Simulation summary

Compound; Case; Functional; Maximum Si–H bond distance in the adsorbate [angstrom]; Si–Si bond length in the adsorbate [angstrom]
Si3H8 adsorbed on Si-terminated tetragonal MoSi2(112) precovered with 2.4 (CH3)3CN per nm²; 1.65 nm² cell; rev-vdW-DF2; 1.50; 2.35